DFT results

Crystal	Symmetry	Case	Functional	Remark	Result
In2AlAs2Sb (010) surface	Cm	thickness t = 6.5 Å	HSE12	-	calculated band gap 1.1 eV
Cr2Rh3 (001) surface	I4/mmm	thickness t = 9.1 Å	HISS	-	work function 4.4 eV
TaPd (100) surface	P4/nmm	thickness t = 4.9 Å	r2SCAN+SOC	-	surface energy 2.7 J/m²
ScHfTaO6 (100) surface	P42nm	thickness t = 7.2 Å	r2SCAN	-	calculated smallest direct gap 3.967 eV
BaPtPdAl2 (110) surface	Cmme	thickness t = 4.5 Å	HISS	doubtful	density of states within about 0.2 eV of the Fermi level 0.417 states/eV per atom
CsRbAuP	Amm2	neutral Au vacancy, 32-atom cell, from the pure elements	SCAN+rVV10	doubtful: it includes the strain energy of another functional's geometry	formation energy 2.0 eV
KCdBiCl6 (11-20) surface	P312	thickness t = 3.5 Å	HSE06	-	electron affinity 3.8 eV
BaSI	C2/m	-	HSE06	-	calculated smallest direct gap 2.819 eV; hole mass (harmonic mean over directions) 1.737 m_e
Pb7SSe4Te2	Fmm2	substitutional Al impurity at the Pb site (AlPb) (site 3 of 7), 1/14 substitution	r2SCAN	-	lattice constant c 44.26 Å; mean distance from the doped site to its 6 nearest neighbours 3.108 Å; change in volume per atom -1.381 %
sudovikovite (platinum diselenide)	-	substitutional Mg impurity at the Pt site (MgPt), 1/9 substitution	HSE06+D3(BJ)	-	density of states within about 0.4 eV of the Fermi level 0.190 states/eV per atom
TiTa2Si5Ge	C2	-	PET-MAD-S 1.6 (machine-learned potential)	-	bulk modulus 151 GPa
Ga3Al2P3Sb2	R3m	-	HSE06	-	calculated band gap 0.4 eV